First-principles data

Si-doped Σ3 (110) twist grain boundary of bcc Mo, substituted for Mo, areal solute concentration 4.75 atoms/nm² by PBEsol + Landauer transport (remark: the same calculation in r2SCAN missed its lab check on pure metals' clean boundaries; may not be converged) => specific resistance added to the clean boundary's 0.265 fΩ m², specific resistance 1.01 fΩ m², mean electron reflection probability 54.7 %, Landauer conductance per area 0.5434 ×10¹⁵ S/m²
Sc-doped (10-12)[1-210] symmetric tilt grain boundary in hcp Ru, substituted for Ru, areal solute concentration 5.84 atoms/nm² by LAK + Landauer transport (remark: the same calculation in r2SCAN missed its lab check on pure metals' clean boundaries; may not be converged) => specific resistance added to the clean boundary's 0.122 fΩ m², specific resistance 0.672 fΩ m², mean electron reflection probability 54.0 %, Landauer conductance per area 0.8034 ×10¹⁵ S/m²
Ru at the Σ5 (210)[001] symmetric tilt grain boundary in fcc Cu, substituting for Cu, 3.5 solute atoms per nm² by PBEsol + Landauer transport (remark: the same calculation in r2SCAN missed its lab check on pure metals' clean boundaries; what a magnetic solute adds depends strongly on the functional; the functionals differ on the solute's moment; may not be converged; its magnetic state is unsure) => specific resistance added to the clean boundary's 0.397 fΩ m², specific resistance 0.536 fΩ m², mean electron reflection probability 38.3 %, Landauer conductance per area 0.7151 ×10¹⁵ S/m²